DFT results

C₈H₁₇B₁₀NO [#4] by r²SCAN+rVV10 => energy above hull 236 meV/atom, cohesive energy 4.80 eV/atom, density 1.25 g/cm³
La₂GeSe [#59] by r²SCAN+rVV10 => states at the Fermi level per eV per atom of its element (La 5d) 0.12, states at the Fermi level per eV per atom of its element (La 4f) 0.027, states at the Fermi level per eV per atom of its element (Ge 4s) 0.001, states at the Fermi level per eV per atom of its element (Ge 4p) 0.25, states at the Fermi level per eV per atom of its element (Se 4p) 0.025